## monoclinic ZrO2 (P21/c), Ca on Zr's site next to Ta on Zr's site, charge -2, spin 1/2, about C1 symmetry, nucleus: O with 1 Ta at 2.03 Å and 2 Zr at 2.08 to 2.14 Å, 2.03 Å from the atom with the most spin
DD-PBE0 on HSE06 geometries results
¹⁷O isotropic hyperfine coupling constant: 3.64 MHz
¹⁷O anisotropic hfi parameter (A∥ − a)/2: -2.76 MHz
C$_Q$(¹⁷O): -1.66 MHz
Voronoi spin population of the atom: 0.034 electrons

## monoclinic HfO2 (P21/c), Lu on Hf's site, charge +1, spin 1, about C1 symmetry, nucleus: O with 2 Hf at 2.14 to 2.17 Å and 1 Lu at 2.35 Å, with the most spin
PBEsol on HSE06 geometries results
remark: a lower, rearranged state exists
¹⁷O isotropic hyperfine coupling constant: -9.94 MHz
¹⁷O anisotropic hfi parameter (A∥ − a)/2: -36.9 MHz
C$_Q$(¹⁷O): -8.30 MHz
Voronoi spin population of the atom: 0.520 electrons

## α-Al$_2$O$_3$, La$_{\mathrm{Al}}$–H$_{\mathrm{i}}$ complex, charge 0, spin 1/2, about C1 symmetry, nucleus: O with 4 Al at 1.87 to 1.97 Å and 1 H at 2.02 Å, 2.02 Å from the atom with the most spin
DD-PBE0 on HSE06 geometries results
remark: this charge is never the stable one
¹⁷O isotropic hyperfine coupling constant: -44.0 MHz
¹⁷O anisotropic hfi parameter (A∥ − a)/2: -10.3 MHz
C$_Q$(¹⁷O): 2.34 MHz
Voronoi spin population of the atom: 0.055 electrons

## ordered Hf$_{0.5}$Zr$_{0.5}$O$_2$ (Pc, #7), La$_{\mathrm{Hf}}$–V$_{\mathrm{O}}$ complex, polar orthorhombic phase, Hf and Zr in alternate (001) planes, charge +2, spin 1/2, on the O site with 2 Hf and 1 Zr at a mean 2.11 Å, about C1 symmetry, nucleus: O with 2 Hf at 2.05 to 2.12 Å and 1 Zr at 2.16 Å, 2.68 Å from the atom with the most spin
DD-PBE0 on HSE06 geometries results
remark: the defect's images may have set the spin's place
¹⁷O isotropic hyperfine coupling constant: -6.32 MHz
¹⁷O anisotropic hfi parameter (A∥ − a)/2: -7.71 MHz
C$_Q$(¹⁷O): 0.88 MHz
Voronoi spin population of the atom: 0.044 electrons